{"formula": "tetragonal ordered In0.75Ga0.25N", "sg": "I-42m, tetragonal", "xc": "SCAN", "calculated VBM–CBM gap [eV]": 0.21}
{"formula": "pseudobrookite-type aluminum titanate", "case": "+2.4% uniaxial deformation along [010], cell otherwise fixed", "xc": "HSE06", "calculated VBM–CBM gap [eV]": 4.73}
{"formula": "Li4Ag3AuS4", "sg": "C2/m", "xc": "EV93", "calculated VBM–CBM gap [eV]": 2.18}
{"formula": "rhombohedral B4AsSb3", "sg": "R3m, rhombohedral", "xc": "HSE06", "calculated VBM–CBM gap [eV]": 1.22}
{"formula": "monoclinic strontium yttrium scandium telluride (SrYScTe4)", "sg": "P2/m, monoclinic", "case": "+2.4% (001) biaxial strain", "xc": "QSGW", "calculated VBM–CBM gap [eV]": 1.82}
{"formula": "rock-salt magnesium selenide", "sg": "Fm-3m, cubic", "case": "strained +3.6% in shear between [110] and [001]", "xc": "HSE06", "calculated VBM–CBM gap [eV]": 2.46, "measured": "unstrained MgSe (zincblende, F-43m): band gap 4.0 eV"}
{"formula": "orthorhombic K2Li4PSb", "sg": "Pmm2, orthorhombic", "xc": "HSE06", "calculated VBM–CBM gap [eV]": 1.32}
{"formula": "tetragonal Fr2NaGaClF5", "sg": "I4mm, tetragonal", "xc": "r2SCANh", "calculated VBM–CBM gap [eV]": 5.75}
{"formula": "monoclinic Cu2B2S3Se", "sg": "C2, monoclinic", "case": "+2% (001) biaxial strain", "xc": "mBJ", "calculated VBM–CBM gap [eV]": 2.19}
{"formula": "rhombohedral rubidium lithium arsenide (RbLi2As)", "sg": "R-3m, rhombohedral", "case": "in the RbLi2Sb lattice", "xc": "PBEsol+D3(BJ)", "calculated VBM–CBM gap [eV]": 0.57}
{"formula": "Cs3Br2I", "sg": "P-3m1", "case": "on the lattice of Cs3Cl2I", "xc": "HSEsol", "calculated VBM–CBM gap [eV]": 4.92}
{"formula": "monoclinic platinum palladium selenide (PtPdSe4)", "sg": "C2/m, monoclinic", "case": "-1.5% (100) biaxial strain", "xc": "HSE06+D3(BJ)", "calculated VBM–CBM gap [eV]": 0.00}
{"formula": "Ba3SrNb2O9", "sg": "P-3m1", "xc": "AM05", "calculated VBM–CBM gap [eV]": 3.04}
{"formula": "Au2MnGeS4", "sg": "I-4", "case": "on the lattice of Ag2MnGeS4", "xc": "HISS", "calculated VBM–CBM gap [eV]": 1.73}
{"formula": "trigonal indium aluminum nitride (InAl5N6)", "sg": "P31m, trigonal", "xc": "DD-RSH-CAM", "calculated VBM–CBM gap [eV]": 5.01}
{"formula": "Zn2HgSTe2", "sg": "Imm2", "case": "on the lattice of Cd2HgSTe2", "xc": "evGW0@r2SCAN", "calculated VBM–CBM gap [eV]": 0.82}